Computed values

| Formula | Space group | System | Theory | Remark | Result | experimental value |
|---|---|---|---|---|---|---|
| monoclinic hafnium(IV) oxide | No. 14 | rhodium interstitial, μ_tot(q = +2) = 1 μB, μ_tot(q = +1) = 0 μB | HISS | this method missed its lab check | ε(+2/+1) − E_v 2.85 eV; E_c − ε(+2/+1) 3.73 eV | - |
| zinc-blende aluminium arsenide | - | nickel interstitial | r2SCAN with HSE06 band edges | a lower state may be missing; less sure for a partly filled d or f shell | ε(+1/0) − E_v 0.61 eV; E_c − ε(+1/0) 1.48 eV | - |
| zinc-blende boron nitride | - | oxygen dopant on a nitrogen site, μ_tot(q = +1) = 0 μB, μ_tot(q = 0) = 1 μB | HSE06 | one charge is never the lowest (negative U) | ε(+1/0) − E_v 5.42 eV; E_c − ε(+1/0) 0.36 eV | BN (h-BN, P63/mmc): defect level below the conduction band 0.6 eV (for O, donor, O on N site); BN (hexagonal, P63/mmc): defect level below the conduction band 0.56 eV (for O, donor, O on N site, temperature-dependent resistivity) |
| monoclinic gallium sesquioxide | - | selenium dopant on an oxygen site, Wyckoff position 4i, 3-fold coordinated by Ga, average bond length 1.91 Å | G₀W₀@r2SCAN + r2SCAN relaxation energies | the host's gap may be too narrow; not converged with the cell's size; not checked against measurements | ε(+2/0) − E_v 1.88 eV | - |
| monoclinic zirconium(IV) oxide | No. 14 | vanadium dopant on a zirconium site | DD-RSH-CAM | less sure for a partly filled d or f shell; this method missed its lab check | ε(+1/0) − E_v 1.93 eV; E_c − ε(+1/0) 4.36 eV; ε(0/-1) − E_v 2.62 eV; E_c − ε(0/-1) 3.67 eV; ε(-1/-2) − E_v 5.07 eV; E_c − ε(-1/-2) 1.22 eV | - |
| 4H-carborundum | - | nitrogen dopant on a carbon site adjacent to a boron dopant on a carbon site, most stable geometry for each charge state | DD-r2SCAN | its two charges lie on unlike sites or axes; not checked against measurements | ε(+1/0) − E_v 0.44 eV; d(E_T − E_V)/dp, +1/0 level 2 meV/GPa; pressure derivative of the (+1/0) level depth below the conduction-band minimum 1 meV/GPa | - |
| indium gallium zinc oxide | No. 10 | oxygen vacancy adjacent to an aluminum dopant on a zinc site, cation-ordered structure, O site coordinated by 3 In + 1 Zn, average distance 2.12 Å, total magnetic moment 1 μB for q = +2 and 0 μB for q = +1, metastable configuration for q = +1 | r2SCAN | one charge is never the lowest (negative U); the pair isn't bound at some charges; this method missed its lab check | ε(+2/+1) − E_v 1.50 eV; E_c − ε(+2/+1) 0.29 eV | - |
| alpha-Al2O3 | R-3c | Ir on Al's site, in its lowest form at each charge | r2SCAN | not checked against measurements | ε(+1/0) − E_v 1.77 eV; d(E_T − E_V)/dp, +1/0 level 0 meV/GPa; pressure derivative of the (+1/0) level depth below the conduction-band minimum 50 meV/GPa | - |
| substitutional Sn on the W site in freestanding 2H-WSe2 monolayer | - | - | rev-vdW-DF2 | such values missed their lab check | ε(+1/0) − E_v 0.02 eV; E_c − ε(+1/0) 1.58 eV; (+1/0) transition level referenced to vacuum -5.29 eV; ε(0/-1) − E_v 0.80 eV; E_c − ε(0/-1) 0.79 eV; (0/-1) transition level referenced to vacuum -4.51 eV | - |
| alpha-quartz silicon(IV) oxide | - | iron interstitial, total magnetic moment 3 μB for q = -1 and 2 μB for q = -2, metastable configuration at q = -2 | r2SCAN | this method missed its lab check | ε(-1/-2) − E_v 6.00 eV; E_c − ε(-1/-2) 0.61 eV | - |
| diarsenic triselenide | No. 12 | fluorine interstitial | r2SCAN+rVV10 with HSE06 band edges | a lower state may be missing; this method missed its lab check | ε(+1/-1) − E_v 0.39 eV; E_c − ε(+1/-1) 0.67 eV | - |
| bixbyite diindium trioxide | - | phosphorus interstitial | HSE06 | a lower state may be missing; may be too deep; a charge may not be stable; the host's gap may be too narrow; a less sure level; this method missed its lab check | ε(+4/+3) − E_v 2.18 eV; E_c − ε(+4/+3) 0.42 eV | - |
| wurtzite ZnO | P63mc | interstitial Mn | HSE06 | a lower state may be missing; less sure for a partly filled d or f shell; the host's gap may be too narrow; this method missed its lab check | ε(+3/+2) − E_v 0.38 eV; E_c − ε(+3/+2) 2.17 eV | - |
| wurtzite indium mononitride | No. 186 | magnesium interstitial | r2SCAN with HSE06 band edges + a hydrogenic model with r2SCAN's band mass | an unsure finite-size correction; a lower state may be missing; this method missed its lab check | ε(+2/+1) − E_v 0.66 eV; E_c − ε(+2/+1) 0.02 eV; ε(+1/0) − E_v 0.67 eV; E_c − ε(+1/0) 0.01 eV | - |
| interstitial Na in a-C:H (36 at.% H) | - | most stable site in each amorphous cell, cell-averaged | PBEsol on r2SCAN geometries | not checked against measurements; the glass is a bond-switching model; charge or spin leaves the guest in some cells | ε(+1/0) − E_v 1.51 eV | - |
| cubic ceric oxide | - | arsenic interstitial | r2SCAN with HSE06 band edges | a lower state may be missing; r2SCAN misplaces the host's 4f levels; an unsure finite-size correction; the host's gap may be too narrow | ε(+5/+3) − E_v 1.30 eV; E_c − ε(+5/+3) 2.33 eV | - |
| wurtzite aluminium nitride | No. 186 | antimony dopant on a nitrogen site, most stable geometry for each charge state | DD-r2SCAN | not checked against measurements | ε(+2/+1) − E_v 1.86 eV; d(E_T − E_V)/dp, +2/+1 level 7 meV/GPa; pressure derivative of the (+2/+1) level depth below the conduction-band minimum 37 meV/GPa | - |
| (Cr_MoV_Se) pair in suspended monolayer 2H-MoSe2 | - | - | HSE06 | the defect holds the carrier little better than the perfect sheet does; such values missed their lab check | ε(-1/-2) − E_v 2.24 eV; E_c − ε(-1/-2) -0.26 eV; (-1/-2) transition level referenced to vacuum -3.49 eV | - |
| substitutional Cl on the Te site in freestanding 2H-WTe2 monolayer | - | - | rev-vdW-DF2 | depends on the cell's size; a carrier spreads over the cell; such values missed their lab check | ε(+1/0) − E_v 0.77 eV; E_c − ε(+1/0) 0.32 eV; (+1/0) transition level referenced to vacuum -4.12 eV; ε(0/-1) − E_v 0.95 eV; E_c − ε(0/-1) 0.14 eV; (0/-1) transition level referenced to vacuum -3.94 eV | - |
| substitutional defect Cd_Sn in an unsupported 1T-SnS2 sheet one monolayer thick | - | - | r2SCAN+rVV10 | one charge is never the lowest in HSE06 (negative U); such values missed their lab check | ε(0/-1) − E_v 1.07 eV; E_c − ε(0/-1) 0.88 eV; (0/-1) transition level referenced to vacuum -6.04 eV; ε(-1/-2) − E_v 1.69 eV; E_c − ε(-1/-2) 0.26 eV; (-1/-2) transition level referenced to vacuum -5.42 eV | - |
| substitutional Co on the Mo site in freestanding 2H-MoTe2 monolayer | - | - | dielectric-dependent range-separated hybrid r2SCAN | such values missed their lab check | ε(0/-1) − E_v 1.23 eV; E_c − ε(0/-1) 0.67 eV; (0/-1) transition level referenced to vacuum -4.17 eV | - |
| B on Se's site in free-standing monolayer 1T-PtSe2 | - | - | r2SCAN+rVV10 | such values missed their lab check | ε(+1/0) − E_v 0.04 eV; E_c − ε(+1/0) 1.54 eV; (+1/0) transition level referenced to vacuum -5.91 eV; ε(0/-1) − E_v 0.82 eV; E_c − ε(0/-1) 0.76 eV; (0/-1) transition level referenced to vacuum -5.13 eV | - |
| Cl on S's site beside Cl on S's site in the same plane in free-standing monolayer 2H-WS2 | - | - | rev-vdW-DF2 | such values missed their lab check | ε(+2/+1) − E_v 0.12 eV; E_c − ε(+2/+1) 1.75 eV; (+2/+1) transition level referenced to vacuum -5.81 eV; ε(+1/0) − E_v 0.93 eV; E_c − ε(+1/0) 0.93 eV; (+1/0) transition level referenced to vacuum -5.00 eV | - |
| hawleyite (cadmium monosulfide) | - | hafnium dopant on a cadmium site | r2SCAN with HSE06 band edges + a hydrogenic model with r2SCAN's band mass | spin-orbit coupling matters here, and is left out; less sure for a partly filled d or f shell | ε(+2/+1) − E_v 2.00 eV; E_c − ε(+2/+1) 0.11 eV; ε(+1/0) − E_v 2.08 eV; E_c − ε(+1/0) 0.03 eV | - |
| β-moly disilicide | - | chlorine interstitial | DD-RSH-CAM | an unsure finite-size correction; a lower state may be missing; this method missed its lab check | ε(+1/-1) − E_v 0.23 eV; E_c − ε(+1/-1) 0.13 eV | - |
| molybdenite (moly disulfide) | No. 194 | phosphorus dopant on a sulfur site | DD-RSH-CAM | may be too deep; this method missed its lab check | ε(0/-1) − E_v 0.17 eV; E_c − ε(0/-1) 1.30 eV | - |
| an adatom of Bi on free-standing monolayer 1T-SnSe2 | - | - | dielectric-dependent range-separated hybrid r2SCAN | depends on the cell's size; such values missed their lab check | ε(0/-1) − E_v 2.52 eV; E_c − ε(0/-1) -0.16 eV; (0/-1) transition level referenced to vacuum -4.52 eV | - |
| wurtzite gallium mononitride | No. 186 | copper dopant on a gallium site, most stable geometry for each charge state | DD-r2SCAN | not checked against measurements | ε(+1/0) − E_v 0.56 eV; d(E_T − E_V)/dp, +1/0 level -3 meV/GPa; pressure derivative of the (+1/0) level depth below the conduction-band minimum 40 meV/GPa | - |
| bixbyite yttrium sesquioxide | - | zirconium dopant on an yttrium site, most stable geometry for each charge state | r2SCAN | its two charges lie on unlike sites or axes; not checked against measurements | ε(0/-1) − E_v 4.61 eV; d(E_T − E_V)/dp, 0/-1 level 28 meV/GPa; pressure derivative of the (0/-1) level depth below the conduction-band minimum -1 meV/GPa | - |
| 1T-HfSe2 (monolayer, free-standing), defect: Sb adatom | - | - | r2SCAN+rVV10 | depends on the cell's size; such values missed their lab check | ε(0/-1) − E_v 1.08 eV; E_c − ε(0/-1) -0.13 eV; (0/-1) transition level referenced to vacuum -4.81 eV | - |
| elemental silicon-I | - | substitutional gallium impurity adjacent to a substitutional boron impurity, most stable geometry for each charge state | HSE06 | the spin is unsure | ε(0/-1) − E_v 0.22 eV; d(E_T − E_V)/dp, 0/-1 level -39 meV/GPa; pressure derivative of the (0/-1) level depth below the conduction-band minimum 21 meV/GPa | - |
| hafnium zirconate | No. 7 | yttrium dopant on a hafnium site, μ_tot(q = 0) = 1 μB, μ_tot(q = -1) = 0 μB | HISS | the same atoms are lower as another defect; the host itself traps this carrier about as well; this method missed its lab check | ε(0/-1) − E_v 1.07 eV; E_c − ε(0/-1) 5.42 eV | - |